Calculated properties

HSE06 predicts that rhombohedral CsRbSn₂O₃ (cesium rubidium tin oxide) (R-3m) (at 6 GPa) has a calculated minimum direct band gap of 1.227 eV.
RS-DDH gives K3VS2Se2 (Cmm2) a calculated minimum direct band gap of 5.047 eV.
r²SCAN+D3(BJ) predicts that tetragonal VNO₅ (P4/nmm) has a calculated minimum direct band gap of 1.780 eV.
mBJ gives orthorhombic SrMg₃O₄ (strontium magnesium oxide) (Cmmm) a calculated minimum direct band gap of 5.263 eV.
HSE06 gives rhombohedral Mg₃Zn₂S₃Se₂ (R3m) (on the lattice of Cd3Zn2S3Se2) a calculated minimum direct band gap of 2.822 eV.
HSE12s predicts that trigonal BaGaAs (barium gallium arsenide) (P3m1) (on the lattice of BaGaSb) has a calculated minimum direct band gap of 1.073 eV.
HSE06 gives monoclinic KRbTl₂O₂ (potassium rubidium thallium oxide) (Cm) a calculated minimum direct band gap of 2.508 eV, a directionally averaged hole effective mass (harmonic mean) of 1.539 m0, a Voigt–Reuss–Hill shear modulus of 11.87 GPa, a Hill Young's modulus EH of 29.87 GPa, a Poisson's ratio (Voigt–Reuss–Hill average) of 0.258 and a speed of sound (longitudinal, polycrystalline) of 2.421 km/s.
QSGW gives trigonal RbScSe₂ (rubidium scandium selenide) (P-3m1) (on the lattice of KScSe2) a calculated minimum direct band gap of 3.589 eV.
HSE06 predicts that 8H-SiC (P63mc) (+3% uniaxial strain along [0001]) has a calculated minimum direct band gap of 3.855 eV. Experimentally, unstrained SiC (cubic, F-43m) has a smallest direct gap of 6.0 eV (300 K).
PBEsol predicts that trigonal Sc₂InN₃ (scandium indium nitride) (P-3m1) (+1% uniaxial strain along [0001]) has a calculated minimum direct band gap of 1.998 eV.
HSE06 predicts that marcasite-type ruthenium diarsenide (+3% uniaxial strain along [001]) has a calculated minimum direct band gap of 1.506 eV.
TPSS gives tetragonal AgZnSbO₄ (I-4) (on the lattice of AgZnPO4) a calculated minimum direct band gap of 0.642 eV.